With DFT-r2SCAN, we obtain for Rb3KCu2Sb2 (Pm, no. 6) (uniaxial strain ε = -2.4% along [100]) a longest center-to-vertex distance in the K coordination polyhedron of 4.633 Å and a mean transverse normal strain of 1.022 %. With DFT-HSE06, we obtain for RbKOsO2F4 (Cm, no. 8) (under an applied pressure of 16 GPa) a longest center-to-vertex distance in the K coordination polyhedron of 2.911 Å and a volumetric change of -24.22 %. With DFT-r2SCAN, we obtain for KFeSe2 (C2/c, no. 15) (ε_biax = -0.75% in the (001) plane) a longest center-to-vertex distance in the K coordination polyhedron of 3.556 Å and an out-of-plane strain normal to (001) of 0.241 %.